Sn2GePb (Pmm2, No. 25) by PET-MAD-S 1.6 (machine-learned potential) (remark: without LO-TO splitting) => highest optical phonon frequency at Γ 208 1/cm
NbC2 (P6/mmm) by DFT (PBEsol) => calculated density 7.445 g/cm^3, mean nearest-neighbour (NN) spacing 1.992 Å, cell length a 3.120 Å, c-axis lattice parameter 3.094 Å, ⟨d⟩ from the C site to its 3 NNs 1.801 Å